Simulation summary

Q: What does HSE06 give for thallous selenide (P-3m1)?
A: The volume per atom is 35 A^3/atom.

Q: What does PBEsol give for spinel CdGa2O4 (Fd-3m)?
A: The volume per atom is 11 A^3/atom.